Calculated properties

ScIn3S6 (space group P21/m, #11), (010) surface, 3.8 Å film by DFT (PBEsol) → surface energy per unit area 0.26 J m-2
Sn5Te6 (space group C2/m), (110) surface, 12.4 Å film by MACE-MPA-0 (machine-learned potential) → surface energy per unit area 0.14 J m-2
NiBi3 (space group Pnma), (010) surface, 6.1 Å film by MACE-MPA-0 (machine-learned potential) → surface energy per unit area 0.38 J m-2
CaPdCuZn (space group R3m, #160), (11-20) surface, 4.3 Å film by HSE06 hybrid DFT (remark: doubtful: it includes the strain energy of another functional's geometry) → surface energy per unit area 0.95 J m-2
ScZrPtPd (space group F-43m, #216), (110) surface, 4.6 Å film by DFT (PBEsol) → surface energy per unit area 1.37 J m-2
Zr6C3N2 (space group C2/m, #12), (110) surface, 4.7 Å film by r2SCAN+D3(BJ) → surface energy per unit area 2.85 J m-2
SrNiSi2 (space group R-3m, #166), (10-10) surface, 4.5 Å film by r2SCAN+rVV10 → surface energy per unit area 1.31 J m-2
SrZnAsF (space group P4/nmm), (100) surface, 4.1 Å film by SevenNet-l3i5 (machine-learned potential) → surface energy per unit area 0.49 J m-2